First-principles data

| formula | symmetry | lab value | functional | modulus of rigidity (G) [GPa] | Young's modulus (Y) [GPa] | Poisson's ratio (μ) | crystal density [g/cm³] | incompressibility K [GPa] | A^U |
|---|---|---|---|---|---|---|---|---|---|
| YMg<sub>2</sub>Zn | F-43m | - | r²SCAN | 33.0 | 81.6 | 0.24 | 3.89 | 51.7 | 0.80 |
| La4CoNi | P21/m | - | r²SCAN | 12.3 | 33.5 | 0.36 | 6.39 | 39.6 | 3.8 |
| MgRuIr<sub>2</sub> | P4/mmm | - | r²SCAN | 136 | 339 | 0.25 | 14.6 | 223 | 0.41 |
| Sc2SiP | Cmcm | - | r²SCAN | 67.6 | 166 | 0.22 | 3.33 | 100 | 0.46 |
| NiIr<sub>7</sub> | Fm-3m | - | r²SCAN | 207 | 519 | 0.25 | 20.9 | 351 | 0.22 |
| LaYRuCu | F-43m | - | r²SCAN | 24.9 | 68.1 | 0.37 | 7.55 | 85.6 | 0.18 |
| weberite-type Dy<sub>3</sub>TaO<sub>7</sub> | C222<sub>1</sub> | - | r²SCAN | 89.7 | 225 | 0.26 | 8.89 | 149 | 0.33 |
| LiCa<sub>2</sub>Si<sub>3</sub> | Pnnm | - | r²SCAN | 39.1 | 94.0 | 0.20 | 2.21 | 51.9 | 0.12 |
| Ba<sub>2</sub>Pr<sub>2</sub>Co<sub>4</sub>O<sub>11</sub> | P2/m | - | r2SCAN+U | 76.0 | 194 | 0.27 | 6.70 | 142 | 0.12 |
| CsCl-type LiAg | - | density = 5.99 g/cm³ (CsCl type) | r²SCAN | 13.1 | 36.0 | 0.37 | 6.14 | 46.6 | 11 |
| Ca<sub>3</sub>YZr<sub>2</sub>N<sub>6</sub> | C2/m | - | r²SCAN | 101 | 249 | 0.23 | 4.76 | 155 | 0.06 |
| MnPO<sub>4</sub> (manganese(III) phosphate) | P-1 | MnPO4 (purpurite, Pnma): density = 3.4 g/cm³ | r2SCAN+U | 41.0 | 100 | 0.22 | 3.37 | 45.6 | 4.4 |